USb (Pm-3m)
functional: r²SCAN
remark: doubtful; without LO-TO splitting
maximum zone-center phonon frequency (no LO-TO splitting): 107 cm-1

Sr$_2$PdLiAs$_2$ (P$\bar{6}$m2), under uniaxial strain of -0.5% in the [010] direction
functional: r²SCAN
electronic density of states near the Fermi level (within about 0.2 eV): 0.451 states/eV per atom
E$_{strain}$: 0.223 meV atom⁻¹
uniaxial stress (tension positive): -0.541 GPa

InAl$_4$N$_2$As$_3$ (I$\bar{4}$m2)
functional: SCAN
remark: doubtful: it includes the strain energy of another functional's geometry
formation energy: -0.56 eV per atom

CaSnS$_3$ (Pm$\bar{3}$m), under 12 GPa
functional: LDA
cell volume per atom: 20.9 Å3/atom

SrPb5Te6 (C2/m)
functional: mBJ
remark: doubtful
directional harmonic mean hole mass ⟨1/m$_h$*⟩⁻¹: 0.368 m_e

MgTiRh$_4$Zn$_2$ (P4/mmm), P4/mmm ordering, 100% unlike pairs
functional: r2SCAN+SOC
electronic density of states near the Fermi level (within about 0.4 eV): 0.387 states/eV per atom

Al2Si4S11 (P-1)
functional: r2SCAN+D3(BJ)
formation energy: -0.80 eV per atom

Hf$_2$MnPt$_9$ (P4/mmm), FM
functional: HSE
remark: doubtful: it includes the strain energy of another functional's geometry
formation energy: -1.06 eV per atom

Sr2MnO3 (C2/c), +2% biaxial strain in the (001) plane, other dimensions held
functional: r²SCAN
remark: not the ground state
calculated electronic band gap: 1.08 eV

CoInNi$_4$ (Pm)
functional: GGA-PBEsol
net magnetization: 0.52 μB/atom

Cd$_2$Al$_2$S$_4$Se (P$\bar{3}$m1)
functional: vdW-DF-cx
cell volume per atom: 21.9 Å3/atom

Ga$_2$AlAsP$_2$ (C222$_1$)
functional: r²SCAN
lattice parameter along the a axis: 5.530 Å
b: 16.58 Å
unit-cell parameter c: 5.529 Å
mass density: 3.973 g cm⁻³
average nearest-neighbor distance ⟨d$_{NN}$⟩: 2.381 Å